Simulation summary

Compound  Space group  System  Theory  Remark  E_form [eV]
Ta3Mo5  R3m  neutral Ta vacancy (next to 4 Mo and 4 Ta), 32-atom cell, Ta-rich  HSE06  doubtful: it includes the strain energy of another functional's geometry  3.8
Sr3Pd6Bi2Sb  P-3m1  neutral point defect Va_Pd, 36-atom simulation cell, with respect to the elemental phases  r2SCAN  -  0.8
ReSSe  I-4m2  neutral point defect S_Se, 24-atom simulation cell, with respect to the elemental phases  PET-OMat-S (machine-learned potential)  -  0.0
Ti4C3N  Pm-3m  neutral point defect C_N, 32-atom simulation cell, with respect to the elemental phases  PET-OMAD-S (machine-learned potential)  -  2.3